Simulation summary

* substrate-free HfO2 film with a thickness of 8 cation layers, cut parallel to the (011) plane of the polar Pca21 crystal, polar axis ∥ c, O→N substitution on the (+) face and H⁺ added on the (−) face, 1 each per cell (37 Å²): r2SCAN on r2SCAN+rVV10 geometries (remark: not checked against measurements) γ_surf (mean of both faces, relative to the crystal and free NH3 and H2O at 0 K) 1.97 J/m^2, E − E_ref (ref.: bulk monoclinic P21/c with isolated NH3 and H2O at 0 K) 632.2 meV per cation, total energy of the corresponding bulk phase relative to the bulk m-phase (P21/c) 61.7 meV per cation
* a free-standing (100) film of 4 cation layers cut from polar orthorhombic (Pca21) Hf0.5Zr0.5O2, polar axis c, Hf and Zr in alternate planes, with 2 × (O replaced by 2 F) on each face per 26 Å² cell: PBEsol on r2SCAN+rVV10 geometries (remark: not checked against measurements) γ_surf (mean of both faces, relative to the crystal and free HF and H2O at 0 K) -1.02 J/m^2, E − E_ref (ref.: bulk monoclinic P21/c with isolated HF and H2O at 0 K) -352.4 meV per cation, total energy of the corresponding bulk phase relative to the bulk m-phase (P21/c) 55.2 meV per cation, reaction energy relative to the bare film per O replaced by 2 F, consuming HF and releasing H2O (negative if favorable) -2.015 eV, vacuum level difference between the polar faces (positive minus negative) -0.02 eV
* substrate-free ZrO2 film with a thickness of 6 cation layers, cut parallel to the (010) plane of the polar Pca21 crystal, peroxide-type oxygen adsorption on both sides, 1 O per side per 27 Å² cell, polar c-axis: LDA on r2SCAN+rVV10 geometries (remark: not checked against measurements) γ_surf (mean of both faces, relative to the crystal and free O2 at 0 K) 1.92 J/m^2, total energy referenced to the bulk monoclinic (P21/c) crystal and isolated O2 molecules at T = 0 K 574.4 meV per cation, total energy of the corresponding bulk phase relative to the bulk m-phase (P21/c) 40.1 meV per cation, chemisorption energy per O from O2 as a peroxo species on the bare film (negative when favoured) -0.023 eV, absolute vacuum-level difference between the two surfaces 0.00 eV